Calculated properties

Crystal, Symmetry, Method, B0 [GPa]
PbAl2O4, Ama2, DFT-r2SCAN, 74